Calculated properties

Calculations on the complex formed by an O monovacancy and Hf-site Sr in ordered Hf<sub>0.5</sub>Zr<sub>0.5</sub>O<sub>2</sub> (Pc, #7) (polar orthorhombic phase, alternating Hf/Zr (001) layers, charge state 0, O site coordinated by 2 Hf (2.04–2.13 Å) and 1 Zr (2.17 Å)) with r²SCAN (remark: such values missed their lab check) yield an initial-state O 1s core-level shift ΔE<sub>B</sub> with respect to the perfect crystal for the atom at 3.0 Å from the defect centre of 0.09 eV, an initial-state O 1s core-level binding-energy shift relative to the perfect crystal (single atom 3.1 Å from the defect center, lower value of the 2 inequivalent sites at that distance) of -0.56 eV, an O 1s BE shift vs. defect-free bulk in the initial-state approximation (single atom 3.1 Å from the defect centre, higher-valued of 2 environments at this distance) of 0.48 eV, an initial-state O 1s core-level shift ΔE<sub>B</sub> with respect to the perfect crystal for the atom at 3.3 Å from the defect centre of 0.12 eV, an initial-state O 1s core-level binding-energy shift relative to the perfect crystal (single atom 3.4 Å from the defect center, lower value of the 2 inequivalent sites at that distance) of -0.38 eV and an O 1s BE shift vs. defect-free bulk in the initial-state approximation (single atom 3.4 Å from the defect centre, higher-valued of 2 environments at this distance) of 0.00 eV.